{"compound": "Si on Ga's site with added H near the interface of Al2SiO5 on GaN(0001)", "system": "3.5 Å into the GaN from interface 1, the Ga face, (0001), of GaN against Al2SiO5", "method": "HSE06", "remark": "one site in one model; the passivant doesn't stay bonded at the defect", "net spin polarization N↑ − N↓ in charge state +2 [μB]": 0.00}
{"compound": "MgZn7Se8", "space_group": "F-43m", "system": "interstitial As, an ordered alloy", "method": "HSE06", "remark": "a lower state may be missing; the guest may have taken a host atom's site; a further charge may be stable; this method missed its lab check", "maximum stable charge state, q_max [e]": 3}